DFT results

## A-type La₂O₃, V_O–Y_La pair, charge -2, on the O site with 6 La at 2.73 Å, atom: O with 1 Y at 2.35 Å and 3 La at 2.36 to 2.50 Å, 2.3 Å from the defect
r²SCAN ΔSCF results
remark: such values missed their lab check
O 1s initial-state CLS vs. the equivalent site in defect-free bulk: -0.24 eV

## monoclinic HfO₂ [P2₁/c, no. 14], Ti_Hf–S_O pair, charge -1, spin 1/2, on the O site with 3 Hf at a mean 2.08 Å, about C1 symmetry, nucleus: Ti with 5 O at 1.91 to 2.20 Å and 1 S at 2.31 Å, part of the defect and with the most spin
PBEsol on HSE06 geometries results
remark: transition-metal guests' couplings missed their lab check; the orbital term is left out, and may be large
A_dip(⁴⁷Ti) (A∥ = A_iso + 2A_dip): 14.5 MHz